| Crystal | Functional | Breaking Ru-C bond distance at the TS [Å] | Imaginary frequency of the transition state (magnitude, rigid slab) [cm⁻¹] | net atomic Bader charges summed over the adsorbate in the transition state [e] | ZPE correction to the forward barrier [eV] |
|---|---|---|---|---|---|
| RuCl(CO)* → RuCl* + CO* on Ru(0001) | rev-vdW-DF2 | 3.75 | 88 | -0.63 | -0.02 |